DFT results

At the r2SCAN+D3(BJ) level, the (100) surface plane of Hf<sub>2</sub>Pd in I4/mmm (4.9 Å film) (remark: doubtful: it includes the strain energy of another functional's geometry) shows a surface formation energy of 2.53 J m-2. According to rigid-ion Morse (force field), the (11-20) surface of Mg3ZnO4 in P3m1 (8.2 Å film) has a surface formation energy of 1.25 J m-2. According to revPBE+D3(BJ), a 2D form of Sb<sub>2</sub>Se<sub>3</sub> has an ionization potential (IP) of 5.32 eV. According to DFT (PBE), Si<sub>7</sub>Ge in R3 has a ΔE<sub>mix</sub> vs. R-3 Ge and R-3 Si of 9.858 meV per atom. According to DFT-LDA, a neutral Te vacancy (V<sub>Te</sub>) (site 5 of 6) in a sheet of Bi<sub>2</sub>InSbTe<sub>6</sub> (20-atom cell, from the pure elements) (remark: doubtful: it includes the strain energy of another functional's geometry) has a defect formation enthalpy ΔH<sub>f</sub> of 0.99 eV. At the hybrid DFT (HSE06) level, a 2D form of Hf<sub>2</sub>ZrMoSe<sub>4</sub>Te<sub>4</sub> (remark: doubtful) shows a net magnetic moment μ of 0.04 μB/atom. According to RPBE, the (010) surface plane of Co<sub>4</sub>HfZrSi<sub>4</sub> in C2/m (5.5 Å film) has a vacuum work function of 4.12 eV. At the hybrid DFT (HSE06) level, Na<sub>2</sub>Mg<sub>2</sub>SbAs in Pmma shows a calculated VBM–CBM gap of 1.71 eV. According to DFT (PBE), ZrTa2Nb3N6 in Amm2 has a density of electronic states g(E) within roughly 0.4 eV on either side of the Fermi level of 0.283 states/eV per atom. According to DFT (PBE), the (100) surface plane of CoNiSi<sub>4</sub> in Pmmn (3.8 Å film) has a vacuum work function of 4.61 eV. At the r2SCAN+rVV10 level, vanadium substituting for Ti in ZrTiO<sub>4</sub> in C2/m (1 in 6) shows a cell spin magnetic moment of 1 μB and a largest single-site spin moment (m<sub>max</sub>) of 0.707 μB. At the DFT (PBE) level, As substituting for S (As<sub>S</sub>) (site 4 of 4) in KCrP<sub>2</sub>S<sub>7</sub> in C2 (4.76% As) shows a cell spin magnetic moment of 8 μB and a largest single-site spin moment (m<sub>max</sub>) of 2.612 μB. According to optB86b-vdW, the (001) surface plane of LiAg<sub>2</sub> in P2/m (13.5 Å film) has a density of electronic states g(E) within roughly 0.2 eV on either side of the Fermi level of 0.309 states/eV per atom. According to LAK, ZrWN<sub>2</sub>O<sub>2</sub> in Pc (remark: doubtful) has a directional harmonic mean hole mass ⟨1/m<sub>h</sub>*⟩⁻¹ of 1.480 m0. At the SevenNet-0 (machine-learned potential) level, CsRbCu<sub>2</sub>O<sub>4</sub> in Amm2 shows a softest optical mode frequency at q = 0 (negative if unstable) of 56.38 cm-1. According to DFT-LDA, H substituting for F (H<sub>F</sub>) in CaCrF<sub>4</sub> in I4/mcm (1 in 16) has a calculated largest eigenvalue gap in the neighborhood of the Fermi level of 1.258 eV and a calculated E<sub>gap</sub> (HOMO-LUMO) of 1.258 eV. According to r2SCAN+rVV10, Pt<sub>4</sub>SSe<sub>7</sub> in Pm has a density of electronic states g(E) within roughly 0.4 eV on either side of the Fermi level of 0.180 states/eV per atom. According to DFT (PBE), Al substituting for Pt (Al<sub>Pt</sub>) in Na<sub>2</sub>PtO<sub>3</sub> in Fddd (1 in 4) (remark: doubtful) has a cell spin magnetic moment of 0.956 μB. According to DFT (PBEsol), neutral Li at an interstitial site (Li<sub>i</sub>) in BaTiO<sub>3</sub> in Pm (30-atom cell) has a greatest distance moved by any host atom of 0.377 angstrom. According to DFT (PBE), the (110) surface plane of RhAl<sub>3</sub> in P4/mmm (4.0 Å film) has a vacuum work function of 4.44 eV. At the DFT (PBEsol) level, the (100) surface plane of TaMnGe<sub>4</sub> in C2/m (8.2 Å film) shows an avg. NN distance r<sub>NN</sub> of 2.596 angstrom, a separation of the film's two opposite outermost atomic planes of 6.744 angstrom and a min. internuclear distance of 2.533 angstrom. At the PET-MAD-S 1.6 (machine-learned potential) level, In2TeSe in P4/mmm shows an atomic volume of 27.7 Å3/atom. At the PBE0@PBE level, the (11-20) surface plane of alpha-LiAlO<sub>2</sub> (4.2 Å film) shows an ionization potential (IP) of 6.93 eV. According to WC, the (110) surface plane of Heusler ScAu<sub>2</sub>In (9.5 Å film) has a density of electronic states g(E) within roughly 0.2 eV on either side of the Fermi level of 0.609 states/eV per atom. At the r2SCAN+rVV10 level, neutral B at an interstitial site (B<sub>i</sub>) in 6R-TaS<sub>2</sub> in R3m (24-atom cell) shows a greatest distance moved by any host atom of 0.197 angstrom. At the MACE-MPA-0 (machine-learned potential) level, Ta substituting for W (Ta<sub>W</sub>) (site 2 of 2) in WMoSi<sub>4</sub> in P2 (1 in 6) shows a substitution energy of -0.55 eV. According to DFT (PBEsol), TiNiSi in F-43m (remark: without LO-TO splitting) has a top zone-centre optical mode of 344 cm-1. At the DFT (PBEsol) level, a slab cut parallel to the (11-20) plane of TiN (about 7 Å thick, with Cr for the outermost Ti) shows a vacuum work function of 4.36 eV. At the PET-OMat-S+D3(BJ) (machine-learned potential) level, BiSbTe<sub>3</sub> in P2/m shows a softest optical mode frequency at q = 0 (negative if unstable) of 37.30 cm-1. At the DFT (PBE) level, a slab cut parallel to the (001) plane of Au<sub>4</sub>Ag (about 7 Å thick ({110} on the underlying cubic axes), with Ni for the outermost Au) shows an avg. NN distance r<sub>NN</sub> of 2.557 angstrom, a vertical distance between the top and bottom atoms of 5.040 angstrom and a d<sub>NN</sub> between a substituted site and the rest of the film of 2.520 angstrom. At the DFT (r2SCAN) level, a neutral O vacancy (V<sub>O</sub>) (site 2 of 3) in Ruddlesden–Popper Ba<sub>3</sub>Zr<sub>2</sub>O<sub>7</sub> (24-atom cell) shows a calculated largest eigenvalue gap in the neighborhood of the Fermi level of 2.924 eV and a calculated E<sub>gap</sub> (HOMO-LUMO) of 0.000 eV. According to HSE06@PBE, a (110) film of ZnSe (about 10 Å thick) has a calculated VBM–CBM gap of 2.85 eV.